Calculated properties

rhombohedral RbLi₂YCl₆(112̄0) surface (R3̄, No. 148) (d_slab = 6.5 Å) was studied in HSE06, where its conduction band minimum below the vacuum level equals 1.85 eV.

Within LDA, tetragonal Sc₂Ti₂Sn₂O (I4/mmm, No. 139) is found to have an electronic density of states near the Fermi level (within about 0.4 eV) of 0.869 states/eV per atom.

Within PBEsol, cubic IrRhZnGa (F4̄3m, No. 216) is found to have a K0 of 229 GPa.

Ti6Ir5 (Cmmm) was studied in r2SCAN, where its a equals 4.265 angstrom, its cell length b equals 12.77 angstrom, its lattice parameter c equals 6.346 angstrom, its volumetric mass density equals 11.99 g/cm3, its mean nearest-neighbour (NN) spacing equals 2.623 angstrom and its shortest interatomic distance d_min equals 2.590 angstrom.

The (001) surface of TiMoSi (Pnma) (16.1 Å film) was studied in HISS, where its calculated band gap equals 0.00 eV.

hexagonal TiPt₂Ga(101̄0) surface (P6₃/mmc, No. 194) (d_slab = 10.9 Å) was studied in r2SCAN, where its surface energy σ equals 2.27 J/m².

A Hf-on-La substitution in tetragonal BaLa₂ZnS₅ (I4/mcm, No. 140) (substituted fraction x = 1/8) was studied in PBEsol, where its substitution energy equals 2.83 eV.

monoclinic LiAs(0 1 0) surface (P2₁/c, No. 14) (d_slab = 10.5 Å) was studied in PBEsol, where its surface energy σ equals 0.69 J/m².

Fe substituting for In in zinc-blende InP (F-43m) (1 in 16) was studied in TM, where its net spin magnetic moment per cell equals 5 μB and its highest spin moment of any atom equals 3.444 μB.

monoclinic CoCu₂Al₄ (Cm, No. 8) was studied in LDA, where its electronic density of states near the Fermi level (within about 0.2 eV) equals 0.364 states/eV per atom.

monoclinic Ba₃Zn₄Ge₂(1 1 0) surface (C2/m, No. 12) (d_slab = 12.4 Å) was studied in r2SCAN+SOC, where its electronic density of states near the Fermi level (within about 0.2 eV) equals 0.588 states/eV per atom.

Within r2SCAN+rVV10, a Ge-on-Al substitution in MoSi2-type Cr₂Al (substituted fraction x = 1/9) is found to have an electronic density of states near the Fermi level (within about 0.4 eV) of 0.710 states/eV per atom.

Within PET-OMat-S (machine-learned potential), neutral antisite Al on the Nb sublattice (site 1 of 2) in rhombohedral Al₄Nb₃C₆ (R3̄m, No. 166) (52-site supercell, all Δμ = 0 relative to the elemental phases) is found to have a ΔEf of 2.33 eV.

Within HSE06, tetragonal FeCo₄ (I4/m, No. 87) is found to have an electronic density of states near the Fermi level (within about 0.2 eV) of 0.366 states/eV per atom, a spin polarization near the Fermi level of -41.34 % and a highest spin moment of any atom of 3.273 μB.

Within r2SCAN, monoclinic Bi₄Si₆O₁₇Br (Pm, No. 6) is found to have an a of 7.057 angstrom, a cell length b of 9.633 angstrom and a lattice parameter c of 7.068 angstrom.

Cd substituting for Al in beta-Al2TiO5 (Cmcm) (1 in 12) was studied in r2SCAN+D3(BJ), where its net spin magnetic moment per cell equals 1 μB and its highest spin moment of any atom equals 0.200 μB.